Computed values

Compound; Space group; Case; Theory; Remark; Result
bond scission of adsorbed CH2CH2I that gives CH2ICH* and H* on molybdenum (110); -; -; r²SCAN+rVV10//rev-vdW-DF2; "the same calculation in rev-vdW-DF2 missed its lab check; a reactant or product has no intact minimum"; forward barrier Ea,fwd, referenced to the adsorbed reactant 0.51 eV
HZO; Pc; substitutional Cu impurity at the Hf site, polar orthorhombic phase, Hf and Zr in alternate (001) planes, charge +2, spin 3/2, about C1 symmetry, nucleus: Zr with 7 O at 2.02 to 2.27 Å, 4.8 Å from the atom with the most spin; DD-PBE0 on HSE06 geometries; "hardly checked against measurements for such a metal; a lower, rearranged state exists; the isotropic part is numerically unsure by about 3 MHz; the isotropic part lacks core polarization"; isotropic ⁹¹Zr HFCC 4.32 MHz
gaseous Al(MeCp)Me2; -; name: dimethyl(methylcyclopentadienyl)aluminium; ωB97X-D3(BJ); -; "Al Hirshfeld charge 0.49 e; Hirshfeld (stockholder) charge of the MeCp moiety -0.05 e; Hirshfeld fragment charge per coordinated methyl group -0.22 e"
aqueous [Si(C2H3O2)2(OH)2(H2O)]; -; "trigonal bipyramidal, singlet, ligand bound by 2 carboxyl O; ligand, in any protonation state: acetate"; ωB97M-V/SMD//B3LYP-D4 with 12 explicit outer waters; -; summed IAO partial charge of the outer waters 0.06 e
a single Cu adatom on Cu(111) under 3% of biaxial tension; -; -; r²SCAN+rVV10; -; "nearest Cu neighbor distance at the minimum-energy binding site 2.35 angstrom; had at the global-minimum site (zero at the clean surface's outermost atom) 1.77 angstrom; Bader charge at the most stable site 0.01 e; magnitude of the adatom's Hirshfeld magnetic moment (spin only) at the lowest-energy site 0.00 Bohr magnetons; energy in the hcp hollow less that in the fcc hollow 0.015 eV"
GeSi3; P-4m2; Ga on Si's site, an ordered alloy, on the 2g site with 2 Si + 2 Ge neighbours at a mean 2.38 Å, with the pure elements as reservoirs; r²SCAN with HSE06 band edges; not checked against measurements; "defect formation enthalpy with the Fermi energy at midgap 0.34 eV; favored charge state for the Fermi level at the gap center -1 e"
a-InGaZnO4 at a low density of 5.53 g/cm³; -; "In atom (neighbours O at 2.04, 2.06, 2.07 and 2.12 Å; nearest metal Zn at 3.31 Å; 2.55 Å from the defect) at an O vacancy (charge +2; the missing O was bonded to 3 In and 1 Ga; nearest metals Ga at 2.1 Å, In at 2.4 Å, In at 2.4 Å, In at 2.6 Å and In at 3.1 Å)"; LAK ΔSCF on r²SCAN geometries; "not checked against measurements; a learned potential made the glass; without the cell's charged background, about 0.2 eV higher per unit of positive charge"; In 3d BE shift vs. mean In BE of the defect-free film 0.79 eV
AlN(0001), with NH2 on three in four of the top Al atoms and NH3 on the rest; -; reaction Ru(tmm)(CO)3 → Ru(tmm)(CO)2* + CO (Ru(tmm)(CO)3 = tricarbonyl(trimethylenemethane)ruthenium), 1.00 nm² cell; optB88-vdW//r²SCAN+rVV10; "r2SCAN+rVV10 missed its lab check on barriers; the polar slab has an unscreened field; the saddle may be that of another motion"; "Ea from the adsorbed state 1.66 eV; apparent barrier (transition state vs. separated reactants) 1.03 eV"
a-HfO2 with a surface OH coverage of 6.7 per nm²; -; "reaction O-H* + MoO2Cl2 → O-MoO2Cl* + HCl at a full inhibitor layer of butanethiol (bound by BuSH + OH* → C4H9S* + H2O; 3.3 per nm²), less one molecule per cell,, simulation cell cross-section 1.19 nm²"; HSE06-D3(BJ)//r²SCAN+rVV10; "not checked against measurements; one patch of a glass that a learned potential made"; "apparent barrier (transition state vs. separated reactants) -0.83 eV; Ea from the adsorbed state 0.52 eV; change in transition-state energy due to the inhibitor (inhibited − uninhibited, most favorable site on each) 0.33 eV; ΔE_rxn (separated reactants → adsorbed products) -1.04 eV; energy of the separated products relative to the separated reactants -0.60 eV"
gas-phase reaction MnCp(CO)2(PH3) → MnCp(CO)2 + PH3; -; -; a collision-limit estimate on ωB97M-V//PBE0-D3(BJ); "not checked against measurements; unsure, as CCSD(T) disagrees; a ground state's spin is unsure"; "maximum possible log10 k∞ at 200 °C, k∞ in s⁻¹ 4.2; maximum possible log10 k∞ at 300 °C, k∞ in s⁻¹ 6.7; maximum possible log10 k∞ at 400 °C, k∞ in s⁻¹ 8.5"
germanium-I; -; defect pair of substitutional N and substitutional Si, at the measured lattice, charge +1, C3v symmetry, local vibrational mode: the 2nd highest of 4, shared by the defect's N and Si, 2-fold degenerate; DFT (PBEsol); -; harmonic vibrational frequency (64-site supercell, single k-point) 381 1/cm
Hf(OEt)4 adsorbed on 4H-SiC(0001), with one OH on each top Si atom; -; molecular adsorption, coverage 0.56 nm⁻²; r²SCAN+rVV10; "an idealized termination; at best metastable, as a reacted form is lower in r2SCAN+rVV10"; "net charge of the adsorbed species by Bader partitioning 0.08 e; adsorption-induced change in vacuum level, ΔE_vac -0.06 eV"
gallium zinc oxide (amorphous, 5 Ga per 1 Zn); -; "Ga atom (neighbours O at 1.80, 1.85 and 1.90 Å; H at 1.58 Å; nearest metal Ga at 3.08 Å; 1.58 Å from the defect) at an O vacancy holding one H (charge +1; as H on metal; the missing O was bonded to 3 Ga; nearest metals Ga at 1.8 Å, Ga at 2.0 Å, Ga at 2.0 Å, Zn at 3.2 Å and Ga at 3.4 Å)"; HSE06 on r²SCAN geometries; "such values missed their lab check; a learned potential made the glass; includes a lasting rearrangement of the glass"; "C_Q(⁷¹Ga) -22.6 MHz; EFG asymmetry parameter η 0.47"
α-cristobalite SiO2(101) with a single-silanol surface concentration of 4.9 × 10¹⁴ cm⁻²; -; "reaction O-SiH(NMe2)2* + NH2 → O-Si(NMe2)2* + NH3 (hydrogen abstraction by a radical; following O-H* + SiH(NMe2)3 → O-SiH(NMe2)2* + HNMe2; the grafted Si is bonded to one O of the surface), slab area 1.63 nm² per cell"; rev-vdW-DF2//r²SCAN+rVV10; not checked against measurements; "energy of the separated products relative to the separated reactants -0.85 eV; relative energy of the adsorbed product state before desorption (separated reactants = 0) -1.40 eV; desorption energy of the gaseous byproduct 0.55 eV"
3C-SiC (F-43m) at a substitutional N doping level of 4.5×10²⁰/cm³ (0.926% of C sites); -; non-SOC calculation, ordered array of neutral impurities, host at its undoped r2SCAN lattice constants; TASK on r²SCAN geometries; not checked against measurements; "Fermi-surface band velocity as a fraction of the undoped band's, corrected for folding by the dopant superlattice 1; Fermi-surface spectral weight of the unfolded band 96 %; fraction of the band's weight on nitrogen at the Fermi surface 0.9 %; replaced-atom character of the undoped band at the Fermi surface 0.3 %"
hydroxylated α-Al2O3(0001), with 15.3 bridging OH per nm²; -; reaction O-H* + Ti(OiPr)4 → O-Ti(OiPr)3* + iPrOH (first ligand exchange), 1.37 nm² cell; HSE06-D3(BJ)//r²SCAN+rVV10; not checked against measurements; "ΔE_ads before reaction (negative if bound) -1.76 eV; overall reaction energy, from separated reactants to separated products -1.06 eV; E(separated products, best site found) − E(separated reactants) -1.42 eV; energy change from separated reactants to products still adsorbed on the surface -1.96 eV; desorption energy E_des (gaseous product) 0.90 eV"